DFT (PBE) predicts that Ni substituting for Li in LiSrSbS3 (P21/c) (1 in 4) has a total magnetization of the cell of 1 μ_B and a maximum spin magnetic moment on a single atom of 0.776 μ_B.
DFT (PBE) gives the neutral fluorine interstitial (F_i) in ordered Ge0.5Si2.5N4 (Pm, no. 6) (supercell size: 28 atoms) (remark: doubtful: the run may have ended in a false, metastable or unconverged electronic or spin state) a total magnetization of the cell of 0.000 μ_B and a maximum spin magnetic moment on a single atom of 0.000 μ_B.
DFT (LDA) predicts that a neutral vacancy on the aluminum sublattice (V_Al) in InAlO3 (R3c, no. 161) (supercell size: 40 atoms) has a total magnetization of the cell of 2.999 μ_B and a maximum spin magnetic moment on a single atom of 0.342 μ_B.
DFT (PBE) gives selenium replacing bromine (Se_Br) in vacancy-ordered double perovskite potassium hexabromoplatinate (substituted fraction x = 1/24) a total magnetization of the cell of 1.001 μ_B and a maximum spin magnetic moment on a single atom of 0.835 μ_B.
PBE+D3 predicts that C substituting for N (next to 1 Ge and 3 Si) in GeSi2N4 (Imma) (1 in 16) has a total magnetization of the cell of 1 μ_B and a maximum spin magnetic moment on a single atom of 0.544 μ_B.
DFT (PBE) gives Ga substituting for Si (site 2 of 2) in HfSiC2 (P3m1) (1 in 8) (remark: doubtful: the moment doesn't fit the electron count, so bands are partly filled on this k-mesh) a total magnetization of the cell of 0.793 μ_B and a maximum spin magnetic moment on a single atom of 0.090 μ_B.
LAK gives calcium replacing lutetium (Ca_Lu) in GdLuO3 (P3m1, no. 156) (16.7% Ca-doped) a total magnetization of the cell of 41 μ_B and a maximum spin magnetic moment on a single atom of 6.691 μ_B.
PW91 predicts that La substituting for Hf (8-fold site) in Hf3TiO8 (Fmm2) (1 in 6) (remark: doubtful) has a total magnetization of the cell of 0.996 μ_B.
DFT (PBE) predicts that zinc replacing gallium (Zn_Ga) in 2H delafossite copper gallium oxide (12.5% Zn-doped) has a total magnetization of the cell of 1.007 μ_B and a maximum spin magnetic moment on a single atom of 0.106 μ_B.
PBE+D3(BJ) gives Bi substituting for Se (site 3 of 3) in Mo2Se3Te (P3m1) (under -1.5% of biaxial strain in the (0001) plane, 1 in 12) (remark: doubtful) a total magnetization of the cell of 0.447 μ_B and a maximum spin magnetic moment on a single atom of 0.048 μ_B.
DFT (LDA) predicts that a neutral vacancy on the silicon sublattice (V_Si) (next to 4 Si) in ordered Ge0.25Si0.75 (R3m, no. 160) (supercell size: 28 atoms) (remark: doubtful) has a total magnetization of the cell of 0.219 μ_B and a maximum spin magnetic moment on a single atom of 0.032 μ_B.
DFT (r2SCAN) predicts that aluminum replacing tin (Al_Sn) in vacancy-ordered double perovskite rubidium hexachlorostannate (substituted fraction x = 1/4) has a total magnetization of the cell of 1 μ_B and a maximum spin magnetic moment on a single atom of 0.108 μ_B.
DFT (PBE) gives nitrogen replacing oxygen (N_O) (site 2 of 5) in ordered Ge0.5Si0.5O2 (C2, no. 5) (substituted fraction x = 1/24) a total magnetization of the cell of 1.001 μ_B and a maximum spin magnetic moment on a single atom of 0.589 μ_B.
hybrid DFT (HSE06) gives tellurium replacing arsenic (Te_As) (site 4 of 5) in Ga5AlPAs5 (P3m1, no. 156) (20% Te-doped) (remark: doubtful) a total magnetization of the cell of 0.487 μ_B and a maximum spin magnetic moment on a single atom of 0.095 μ_B.
PBEsol+D3(BJ) gives lead replacing gallium (Pb_Ga) (site 2 of 2) in ordered In0.5Ga0.5Se (P3m1, no. 156) (substituted fraction x = 1/8) (remark: doubtful: the moment doesn't fit the electron count, so bands are partly filled on this k-mesh) a total magnetization of the cell of 0.556 μ_B and a maximum spin magnetic moment on a single atom of 0.124 μ_B.
DFT (PBEsol) predicts that Nb substituting for Sn in CsRbSnI6 (F-43m) (1 in 4) (remark: doubtful: the moment doesn't fit the electron count, so bands are partly filled on this k-mesh) has a total magnetization of the cell of 0.717 μ_B and a maximum spin magnetic moment on a single atom of 0.367 μ_B.